harmonic transition-state theory on optB88-vdW//rev-vdW-DF2 run on the reaction Rh(EtCp)(cod)* → Rh(cod)* + (EtCp)* on Rh(211) precovered with 11.2 H per nm², 1.78 nm² cell, cod: 1,5-cyclooctadiene (remark: the same calculation in rev-vdW-DF2 missed its lab check on clean surfaces' barriers; an adsorbate's ring lies on the surface, and has nearly left its metal; may be too fast, as any rise to the separated fragments isn't counted) finished: log10 kf(200 °C) in s⁻¹ = 10.4, log10 kf(300 °C) in s⁻¹ = 10.9, log10 kf(400 °C) in s⁻¹ = 11.2
harmonic transition-state theory on rev-vdW-DF2 run on the reaction MoO2Br2* + SiI3* → MoO2Br* + SiBrI3* on Si-terminated Mo5Si3(110) (remark: this method missed its lab check on barriers; close to its periodic image, so may depend on the cell's size; the barrier may be far too high, as the top wasn't joined to the reactant; no saddle, as the path falls straight to the products) finished: log10 of the forward rate coefficient in s⁻¹ per surface site at 200 °C, for unit coverages of the reactants = 7.1, log10 of the forward rate coefficient in s⁻¹ per surface site at 300 °C, for unit coverages of the reactants = 8.2, log10 of the forward rate coefficient in s⁻¹ per surface site at 400 °C, for unit coverages of the reactants = 9.0, lg(k_rev/s⁻¹) at 300 °C, site-normalised, unit coverages = 5.1
harmonic transition-state theory on RPBE//rev-vdW-DF2 run on the reaction CH2CC* → CHCC* + H* on Al-terminated D023-ZrAl3(110) finished: log10 kf(200 °C) in s⁻¹ = 0.6, log10 kf(300 °C) in s⁻¹ = 2.8, log10 kf(400 °C) in s⁻¹ = 4.4
harmonic transition-state theory on rev-vdW-DF2 run on the reaction MoH2Cp2* + O* → MoH2(Cp)* + cyclo[CH(O)CHCHCHCH]* on Mo(321) precovered with 10.8 O per nm², 1.67 nm² cell (remark: this method missed its lab check on clean surfaces' barriers; an adsorbate's ring lies on the surface, and has nearly left its metal; an adsorbed state may be short-lived; it may split as it lands; the barrier may be far too high, as the path may not begin at the reactant's lowest pose; the layer rearranges into a higher form than its reference, and a lower one may exist; the barrier may be too low, as DFT didn't follow the whole path; DFT didn't follow the whole path; may be too fast, as any rise to the separated fragments isn't counted) finished: log10 of the forward rate coefficient in s⁻¹ per surface site at 200 °C, for unit coverages of the reactants = -18.0, log10 of the forward rate coefficient in s⁻¹ per surface site at 300 °C, for unit coverages of the reactants = -12.7, log10 of the forward rate coefficient in s⁻¹ per surface site at 400 °C, for unit coverages of the reactants = -8.9